Calculated properties

* silicon carbide (SiC) (Pbca): G0W0@r2SCAN, with spin-orbit coupling where it matters, at 300 K density-of-states mass of the holes by G0W0 0.90 mₑ
* GeSi₃C₄ (Pmc2₁): G0W0@r2SCAN, with spin-orbit coupling where it matters, at 300 K density-of-states mass of the holes by G0W0 1.08 mₑ